Ta₂AsP (Imm2), neutral Ta vacancy (V_{Ta}) (next to 4 As and 2 P), periodic cell with 36 atoms / PBE / N(E) within ~0.4 eV of E_F 0.361 states/eV per atom
Ni3Cd2Sn2 (C2/m), In substituting for Sn, 25% In / PBE / N(E) within ~0.4 eV of E_F 0.635 states/eV per atom
HfTiCSi (Pmc21), S substituting for C, 1 in 8 / PBE / N(E) within ~0.4 eV of E_F 0.402 states/eV per atom
Hf₄AgZnAl₄Ga₂ (P1̄) / PBEsol / N(E) within ~0.4 eV of E_F 0.536 states/eV per atom / energy of mixing ΔE_mix (reference states: Hf₄AgZnAl₆ and Hf₄AgZnGa₆, both in space group C2/m) -6.731 meV/atom
Si7C (P-43m), N substituting for C, 1 in 4 / LDA / N(E) within ~0.4 eV of E_F 0.122 states/eV per atom
delta′-Ti₂N, neutral N vacancy (V_{N}), periodic cell with 30 atoms / PBE / N(E) within ~0.4 eV of E_F 0.579 states/eV per atom
cadmium nickel oxide CdNiO₂ (R3̄m), neutral Ni vacancy (V_{Ni}), periodic cell with 28 atoms / PBE / N(E) within ~0.4 eV of E_F 0.346 states/eV per atom / spin polarisation of the electronic states near the Fermi level 45.66 % / total spin moment per cell 10.06 Bohr magnetons / highest spin magnetic moment among all atomic sites 1.299 Bohr magnetons
titanium tantalum carbide TiTaC₂ (P4/mmm) / RPBE / N(E) within ~0.4 eV of E_F 0.269 states/eV per atom
SnSi₃Ge₄ (P3m1) / r2SCAN / N(E) within ~0.4 eV of E_F 0.077 states/eV per atom
titanium molybdenum selenide TiMoSe₄ (P6̄m2), Mo-site vanadium, 1 in every 4 substituted / rev-vdW-DF2 / N(E) within ~0.4 eV of E_F 0.471 states/eV per atom
magnesium indium antimonide Mg₄InSb (R3̄m), Sb-site Ga (Ga_{Sb}), 1 in every 4 substituted / LDA / N(E) within ~0.4 eV of E_F 0.217 states/eV per atom
Pd3Pt2NiSi2Ge (Pm) / revTPSS / N(E) within ~0.4 eV of E_F 0.249 states/eV per atom
WZrS3Se (P3m1) / r2SCAN+D3(BJ) / N(E) within ~0.4 eV of E_F 0.193 states/eV per atom
hexagonal NiSb, (112̄0) slab, 7.8-Å-thick slab / PBEsol / N(E) within ~0.4 eV of E_F 0.608 states/eV per atom
SrGa2H2 (P-3m1) / PBE+D4 / N(E) within ~0.4 eV of E_F 0.060 states/eV per atom
tantalum silicide TaSi₂ (P3₂12), neutral Ta vacancy (V_{Ta}), periodic cell with 27 atoms / PBEsol / N(E) within ~0.4 eV of E_F 0.291 states/eV per atom
CaN2 (I4/mmm) / LAK / N(E) within ~0.4 eV of E_F 0.456 states/eV per atom
GeSi₃C₃Sn (P3m1), neutral Si vacancy (V_{Si}) (next to 4 C), periodic cell with 32 atoms / LDA / N(E) within ~0.4 eV of E_F 0.163 states/eV per atom
B₃N₂As (C2/m) / optB88-vdW / N(E) within ~0.4 eV of E_F 0.114 states/eV per atom
Hf₄CN₃ (R3̄m), neutral N vacancy (V_{N}) (site 1 of 2), periodic cell with 32 atoms / PBEsol / N(E) within ~0.4 eV of E_F 0.251 states/eV per atom
C15 ZrV₂, vanadium-site Cr (Cr_{V}), 1 in every 16 substituted / RPBE / N(E) within ~0.4 eV of E_F 1.718 states/eV per atom
Mg₁₆ScAl₁₂ intermetallic (I4̄3m) / PBEsol / N(E) within ~0.4 eV of E_F 0.396 states/eV per atom
tungsten vanadium sulfide WVS₄ (P6̄m2) / r2SCAN+D3(BJ) / N(E) within ~0.4 eV of E_F 0.174 states/eV per atom / spin polarisation of the electronic states near the Fermi level -56.91 % / highest spin magnetic moment among all atomic sites 0.991 Bohr magnetons
Heusler TiAlRu₂ (Fm3̄m), Al-site Nb (Nb_{Al}), with 25% niobium / BLYP (remark: doubtful) / N(E) within ~0.4 eV of E_F 0.404 states/eV per atom
tantalum molybdenum carbide TaMoC₂ (P6̄m2), neutral Ta vacancy (V_{Ta}), periodic cell with 36 atoms / r2SCAN / N(E) within ~0.4 eV of E_F 0.430 states/eV per atom
Ag₃Pd intermetallic (Pm3̄m), neutral Pd vacancy (V_{Pd}), periodic cell with 32 atoms / WC / N(E) within ~0.4 eV of E_F 0.293 states/eV per atom
magnesium copper arsenide MgCuAs (P4/nmm), Cu-site Be (Be_{Cu}), 1 in every 8 substituted / PBE / N(E) within ~0.4 eV of E_F 0.146 states/eV per atom
GeSiCSn (P3m1), C-site B (B_{C}), with 25% boron and -3% equibiaxial strain parallel to (0001) in the ordered crystal's frame / r2SCAN / N(E) within ~0.4 eV of E_F 0.097 states/eV per atom
Sn₂Si₃Ge₅ (Cm), neutral Ge vacancy (V_{Ge}) (site 5 of 5), periodic cell with 30 atoms / PBE / N(E) within ~0.4 eV of E_F 0.243 states/eV per atom
tin germanide SnGe (R3̄m), Sn-site Ga (Ga_{Sn}), 1 in every 14 substituted / PBE / N(E) within ~0.4 eV of E_F 0.129 states/eV per atom
BaFe2Se3 (Cmcm) / PBE / N(E) within ~0.4 eV of E_F 0.670 states/eV per atom
cobalt platinum silicide CoPtSi₂ (Pmc2₁) / LDA / N(E) within ~0.4 eV of E_F 0.248 states/eV per atom